{"compound": "crystalline MoVC2 on amorphous Al2O3 with 4.5 O/nm² between them", "method": "r2SCAN", "remark": "a learned potential made the glass", "metal work function after separation from the dielectric [eV]": 5.034}
{"compound": "crystalline TiAlN2 on a-ZrO2, with 2 interfacial O atoms per nm²", "method": "r2SCAN", "remark": "a learned potential made the glass", "metal work function after separation from the dielectric [eV]": 4.671, "unrelaxed W_sep [J m-2]": 4.381}
{"compound": "Zr3Sr on a-HfO2", "method": "r2SCAN", "remark": "a learned potential made the glass", "metal work function after separation from the dielectric [eV]": 2.762, "unrelaxed W_sep [J m-2]": 2.808}
{"compound": "crystalline Ni3Ru on a-Al2O3", "method": "r2SCAN", "remark": "a learned potential made the glass", "metal work function after separation from the dielectric [eV]": 4.960, "unrelaxed W_sep [J m-2]": 1.508}
{"compound": "crystalline HfMoC2 on a-ZrO2, with 7 interfacial O atoms per nm²", "method": "r2SCAN", "remark": "a learned potential made the glass", "metal work function after separation from the dielectric [eV]": 5.415}
{"compound": "Os3Ir on a-HfO2", "method": "r2SCAN", "remark": "a learned potential made the glass", "metal work function after separation from the dielectric [eV]": 4.922, "unrelaxed W_sep [J m-2]": 2.220}
{"compound": "Ti3Ag on a-HfO2", "method": "r2SCAN", "remark": "a learned potential made the glass", "metal work function after separation from the dielectric [eV]": 3.610, "unrelaxed W_sep [J m-2]": 3.022}
{"compound": "crystalline V3YN4 on a-ZrO2", "method": "r2SCAN", "remark": "a learned potential made the glass", "metal work function after separation from the dielectric [eV]": 2.834, "unrelaxed W_sep [J m-2]": 2.089}
{"compound": "AlV on a-HfO2", "method": "r2SCAN", "remark": "a learned potential made the glass", "metal work function after separation from the dielectric [eV]": 4.094, "unrelaxed W_sep [J m-2]": 2.010}
{"compound": "CaPd on amorphous Al2O3", "method": "r2SCAN", "remark": "a learned potential made the glass", "metal work function after separation from the dielectric [eV]": 2.636, "unrelaxed W_sep [J m-2]": 1.884}
{"compound": "largely disordered Zr3Cd on amorphous ZrO2 with 7 O/nm² between them", "method": "r2SCAN", "remark": "a learned potential made the glass", "metal work function after separation from the dielectric [eV]": 4.004}
{"compound": "crystalline W3YN4 on a-Al2O3", "method": "r2SCAN", "remark": "a learned potential made the glass", "metal work function after separation from the dielectric [eV]": 2.900, "unrelaxed W_sep [J m-2]": 1.641}
{"compound": "crystalline Tc on amorphous HfO2 with 7 O/nm² between them", "method": "r2SCAN", "remark": "a learned potential made the glass", "metal work function after separation from the dielectric [eV]": 6.014, "unrelaxed W_sep [J m-2]": 2.564}
{"compound": "Al3Ca on a-Al2O3", "method": "r2SCAN", "remark": "a learned potential made the glass", "metal work function after separation from the dielectric [eV]": 2.688, "unrelaxed W_sep [J m-2]": 1.601}
{"compound": "Zn on a-ZrO2", "method": "r2SCAN", "remark": "a learned potential made the glass", "metal work function after separation from the dielectric [eV]": 4.141, "unrelaxed W_sep [J m-2]": 0.889}
{"compound": "PtSr on a-HfSiO4", "method": "r2SCAN", "remark": "a learned potential made the glass", "metal work function after separation from the dielectric [eV]": 2.473, "unrelaxed W_sep [J m-2]": 1.699}
{"compound": "largely disordered Y3Hf on a-HfO2, with 4.5 interfacial O atoms per nm²", "method": "r2SCAN", "remark": "a learned potential made the glass", "metal work function after separation from the dielectric [eV]": 3.058}
{"compound": "CuTa on a-ZrO2", "method": "r2SCAN", "remark": "a learned potential made the glass", "metal work function after separation from the dielectric [eV]": 4.126, "unrelaxed W_sep [J m-2]": 2.013}
{"compound": "crystalline HfWN2 on a-HfSiO4, with 4.5 interfacial O atoms per nm²", "method": "r2SCAN", "remark": "a learned potential made the glass", "metal work function after separation from the dielectric [eV]": 5.042}
{"compound": "Pd3Tl on a-HfO2", "method": "r2SCAN", "remark": "a learned potential made the glass", "metal work function after separation from the dielectric [eV]": 4.352, "unrelaxed W_sep [J m-2]": 0.716}
{"compound": "crystalline Zr3MoN4 on a-Al2O3", "method": "r2SCAN", "remark": "a learned potential made the glass", "metal work function after separation from the dielectric [eV]": 2.561, "unrelaxed W_sep [J m-2]": 1.831}
{"compound": "Y3Pt on a-Al2O3", "method": "r2SCAN", "remark": "a learned potential made the glass", "metal work function after separation from the dielectric [eV]": 2.948}
{"compound": "crystalline NbC on a-HfO2, with 7 interfacial O atoms per nm²", "method": "r2SCAN", "remark": "a learned potential made the glass", "metal work function after separation from the dielectric [eV]": 5.476}
{"compound": "Cu3Pt on a-ZrO2", "method": "r2SCAN", "remark": "a learned potential made the glass", "metal work function after separation from the dielectric [eV]": 4.553, "unrelaxed W_sep [J m-2]": 1.433}
{"compound": "Ru3Rh on a-ZrO2", "method": "r2SCAN", "remark": "a learned potential made the glass", "metal work function after separation from the dielectric [eV]": 4.593, "unrelaxed W_sep [J m-2]": 1.867}
{"compound": "crystalline W3TaN4 on a-Al2O3, with 7 interfacial O atoms per nm²", "method": "r2SCAN", "remark": "a learned potential made the glass", "metal work function after separation from the dielectric [eV]": 6.086}
{"compound": "crystalline NiRu on amorphous ZrO2 with 4.5 O/nm² between them", "method": "r2SCAN", "remark": "a learned potential made the glass", "metal work function after separation from the dielectric [eV]": 5.901, "unrelaxed W_sep [J m-2]": 2.193}
{"compound": "crystalline Ta3Nb on a-HfO2, with 2 interfacial O atoms per nm²", "method": "r2SCAN", "remark": "a learned potential made the glass", "metal work function after separation from the dielectric [eV]": 4.695, "unrelaxed W_sep [J m-2]": 2.877}
{"compound": "BaPt on a-HfO2", "method": "r2SCAN", "remark": "a learned potential made the glass", "metal work function after separation from the dielectric [eV]": 2.304, "unrelaxed W_sep [J m-2]": 1.867}
{"compound": "crystalline Zr3Mo on a-HfO2, with 2 interfacial O atoms per nm²", "method": "r2SCAN", "remark": "a learned potential made the glass", "metal work function after separation from the dielectric [eV]": 3.746, "unrelaxed W_sep [J m-2]": 3.521}
{"compound": "Ti3Hf on amorphous Al2O3", "method": "r2SCAN", "remark": "a learned potential made the glass", "metal work function after separation from the dielectric [eV]": 3.564, "unrelaxed W_sep [J m-2]": 3.956}
{"compound": "Tc3Al on amorphous Al2O3", "method": "r2SCAN", "remark": "a learned potential made the glass", "metal work function after separation from the dielectric [eV]": 4.167, "unrelaxed W_sep [J m-2]": 1.965}